Computed values

CdMg₃Te₄ (space group P4̄3m, no. 215), Er incorporated on the Mg sublattice (ErMg), chemically ordered alloy by DD-RSH-CAM => shortest Er–Te bond length, q = +1 2.93 angstrom, displacement of Er from the lattice site in charge state +1 0.01 angstrom, shortest Er–Te bond length, q = -1 2.96 angstrom, displacement of Er from the lattice site in charge state -1 0.34 angstrom